formula	space group	method	result
La6Si2BiTe3	C2/m	r2SCAN+rVV10	permittivity at 633 nm (ε1) 7.6; permittivity at 633 nm (ε2) 7.3
BaMg3Zn2	P6/mmm	r2SCAN	interband ε2 (3 eV) 6.2; interband ε2 (5 eV) 2.4
Tl2CuI2F2	P-1	r2SCAN+rVV10	calculated least direct gap 0.73 eV; calculated band gap with spin-orbit coupling 0.50 eV
Hf2TiNbC4	P2/m	r2SCAN	reflectance (450 nm) 42 %; reflectance (550 nm) 42 %; reflectance (633 nm) 39 %; reflectance (650 nm) 38 %
HfZr2Rh2PdAl3	Amm2	r2SCAN	volume 17 Å³/atom
CsKH4	P1	r2SCAN	electrons per atom (filled shells, Cs 5p) 6.0; band centre from the valence band top (filled shells, Cs 5p) -8.33 eV; electrons per atom (filled shells, K 3p) 6.0; band centre from the valence band top (filled shells, K 3p) -13.45 eV; electrons per atom (filled shells, H 1s) 1.3; band centre from the valence band top (filled shells, H 1s) -2.70 eV
KCeSiS4	P21	r2SCAN+rVV10	gap slope with pressure -1.7 meV/GPa; calculated gap slope with log volume 0.04 eV; calculated least direct gap slope with log volume 0.02 eV; log moment slope with log volume 0.06; hydrostatic bulk modulus 25.3 GPa
BaAu5Ga2	Pnma	r2SCAN	electrons per atom (filled shells, Ga 4p) 2.6; band centre from the Fermi level (filled shells, Ga 4p) -3.76 eV
Cr2Zn2Al7	C2/m	r2SCAN	states at the Fermi level per eV per atom of its element (Cr 3d) 0.96; states at the Fermi level per eV per atom of its element (Zn 3d) 0.016; states at the Fermi level per eV per atom of its element (Al 3p) 0.20
Pd3Cu	I4/mmm	r2SCAN	absorption of a small sphere in water (400 to 700 nm) 17 μm²/μm³; absorption of a small sphere in water (700 to 1350 nm) 3.3 μm²/μm³
BaMgPtGe2	I-4m2	r2SCAN	plasma frequency 4.15 eV; rms Fermi velocity 6.41 ×10⁵ m/s; resistivity times mean free path 19.0 ×10⁻¹⁶ Ω m²; lowest plasma frequency 3.80 eV; highest plasma frequency 4.31 eV; resistivity times mean free path along best axis 17.2 ×10⁻¹⁶ Ω m²
ZnTi5N6	C2/m	r2SCAN	states at the Fermi level per eV per atom of its element (Zn 3d) 0.008; states at the Fermi level per eV per atom of its element (Ti 3d) 0.71; states at the Fermi level per eV per atom of its element (N 2p) 0.10
Li2CaHgCl6	R3	HSE06	calculated band gap 4.2 eV
Hf3Mn2Zn	P4/mmm	r2SCAN	states at the Fermi level per eV per atom of its element (Hf 5d) 0.78; states at the Fermi level per eV per atom of its element (Mn 3d) 1.33; states at the Fermi level per eV per atom of its element (Zn 3d) 0.015
HfPdPtGa	F-43m	r2SCAN	reflectance (450 nm) 40 %; reflectance (550 nm) 38 %; reflectance (633 nm) 47 %; reflectance (650 nm) 52 %
Ba2Pt	P42/mnm	r2SCAN	permittivity at 633 nm (ε1) -4.7; permittivity at 633 nm (ε2) 8.4
EuTc2O8	P-3m1	r2SCAN+rVV10	sunlight absorbed by an opaque piece 83 %; daylight through a 10 nm film 88 %; width of hyperbolic range 0.00 eV; mean interband ε2 from 800 to 2500 nm 4.2
AgBiW2O8	I-4	r2SCAN	mean Bader basin volume (Ag) 16.9 Å³; mean Bader basin volume (Bi) 16.5 Å³; mean Bader basin volume (W) 10.2 Å³; mean Bader basin volume (O) 13.5 Å³
Rh4SnSb	Cmcm	r2SCAN	volume 16 Å³/atom
ErGa	Cmcm	r2SCAN	resistivity times mean free path along worst axis 27.8 ×10⁻¹⁶ Ω m²; spin polarisation of current 35 %
Y2ScPt2	P4/mbm	r2SCAN	interband ε2 (0.5 eV) 78; interband ε2 (0.75 eV) 57; interband ε2 (1 eV) 42; interband ε2 (1.25 eV) 34; interband ε2 (1.5 eV) 26; interband ε2 (2 eV) 17
LaAuTe2	Pbcm	r2SCAN+rVV10 shifted to the HSE06 gap	calculated onset above band gap 0.14 eV; onset of direct absorption at 10 per μm 1.90 eV; direct absorption at 589 nm 21 per μm; efficiency of an ideal solar cell 0.5 μm thick by direct absorption 28.1 %
MnIn2I8	C2/m	HSE06	calculated least direct gap 2.57 eV; calculated band gap with spin-orbit coupling 2.32 eV
GdZnIn	P63/mmc	r2SCAN	quadrupole coupling size (Zn) 15.2 MHz; highest NQR line (Zn) 4.57 MHz; field gradient Vzz (In) 10.6 ×10²¹ V/m²; field gradient's asymmetry (In) 0.00; quadrupole coupling size (In) 198 MHz; highest NQR line (In) 33.0 MHz